DFT results

HISS run on monoclinic hafnia [P2₁/c, monoclinic], Se-on-O substitution (Se_O), O site type: 3 × Hf at mean 2.08 Å, spin polarization 0 μB at q = 0 and 1 μB at q = -1 (remark: such values missed their lab check) finished: relaxation energy (charge 0, from the geometry of charge -1) = 1.02 eV, Huang Rhys factor (charge 0, from the geometry of charge -1) = 27, effective phonon energy (charge 0, along the 0/-1 configuration coordinate) = 31 meV, effective phonon energy (charge -1, along the 0/-1 configuration coordinate) = 28 meV
HISS run on monoclinic zirconium dioxide, Os-on-Zr substitution (Os_Zr), spin magnetic moments of 1 and 2 μB in charge states +3 and +2, respectively (remark: such values missed their lab check) finished: relaxation energy (charge +3, from the geometry of charge +2) = 0.93 eV, Huang Rhys factor (charge +3, from the geometry of charge +2) = 20, effective phonon energy (charge +3, along the +3/+2 configuration coordinate) = 39 meV, relaxation energy (charge +2, from the geometry of charge +3) = 1.01 eV, Huang Rhys factor (charge +2, from the geometry of charge +3) = 22, effective phonon energy (charge +2, along the +3/+2 configuration coordinate) = 39 meV
DD-r²SCAN run on beta-silicon nitride, Os-on-Si substitution (Os_Si), spin magnetic moments of 1 and 0 μB in charge states -5 and -6, respectively (remark: an unsure charge correction; such values missed their lab check) finished: relaxation energy (charge -5, from the geometry of charge -6) = 0.67 eV, Huang Rhys factor (charge -5, from the geometry of charge -6) = 11, effective phonon energy (charge -5, along the -5/-6 configuration coordinate) = 51 meV, relaxation energy (charge -6, from the geometry of charge -5) = 0.66 eV, Huang Rhys factor (charge -6, from the geometry of charge -5) = 10, effective phonon energy (charge -6, along the -5/-6 configuration coordinate) = 52 meV
DD-r²SCAN run on wurtzite gallium nitride, Nb-on-Ga substitution (Nb_Ga), spin magnetic moments of 0 and 1 μB in charge states +2 and +1, respectively (remark: such values missed their lab check) finished: relaxation energy (charge +2, from the geometry of charge +1) = 0.69 eV, Huang Rhys factor (charge +2, from the geometry of charge +1) = 13, effective phonon energy (charge +2, along the +2/+1 configuration coordinate) = 50 meV, relaxation energy (charge +1, from the geometry of charge +2) = 0.67 eV, Huang Rhys factor (charge +1, from the geometry of charge +2) = 13, effective phonon energy (charge +1, along the +2/+1 configuration coordinate) = 47 meV
HISS run on α-quartz SiO2 [P3221], P on Si's site, net spin 0 μB at charge +1 and 1 μB at charge 0 (remark: one charge is never the lowest (negative U); such values missed their lab check) finished: relaxation energy (charge +1, from the geometry of charge 0) = 4.04 eV, Huang Rhys factor (charge +1, from the geometry of charge 0) = 95, effective phonon energy (charge +1, along the +1/0 configuration coordinate) = 40 meV, effective phonon energy (charge 0, along the +1/0 configuration coordinate) = 43 meV, emission width at 0 K (hole capture at charge 0) = 0.88 eV
DD-r²SCAN run on 4H-silicon carbide, Sc-on-Si substitution (Sc_Si), quasi-cubic Si site, spin moment 1 μB in charge state 0 and 0 μB in charge state -1 (remark: such values missed their lab check) finished: relaxation energy (charge 0, from the geometry of charge -1) = 0.38 eV, Huang Rhys factor (charge 0, from the geometry of charge -1) = 6.7, effective phonon energy (charge 0, along the 0/-1 configuration coordinate) = 49 meV, relaxation energy (charge -1, from the geometry of charge 0) = 0.47 eV, Huang Rhys factor (charge -1, from the geometry of charge 0) = 8.0, effective phonon energy (charge -1, along the 0/-1 configuration coordinate) = 52 meV
DD-r²SCAN run on alpha-aluminum oxide [R-3c, rhombohedral], Co at an interstitial site (Coᵢ), spin magnetic moments of 3 and 2 μB in charge states +2 and +1, respectively (remark: such values missed their lab check) finished: relaxation energy (charge +2, from the geometry of charge +1) = 1.34 eV, Huang Rhys factor (charge +2, from the geometry of charge +1) = 16, effective phonon energy (charge +2, along the +2/+1 configuration coordinate) = 79 meV, relaxation energy (charge +1, from the geometry of charge +2) = 1.32 eV, Huang Rhys factor (charge +1, from the geometry of charge +2) = 15, effective phonon energy (charge +1, along the +2/+1 configuration coordinate) = 78 meV
DFT (r2SCAN) run on zinc-blende SiGe [F-43m], Tc on Si's site, an ordered alloy, net spin 1 μB at charge 0 and 0 μB at charge -1 (remark: such values missed their lab check) finished: relaxation energy (charge 0, from the geometry of charge -1) = 0.05 eV, Huang Rhys factor (charge 0, from the geometry of charge -1) = 1.9, effective phonon energy (charge 0, along the 0/-1 configuration coordinate) = 25 meV, relaxation energy (charge -1, from the geometry of charge 0) = 0.05 eV, Huang Rhys factor (charge -1, from the geometry of charge 0) = 1.9, effective phonon energy (charge -1, along the 0/-1 configuration coordinate) = 26 meV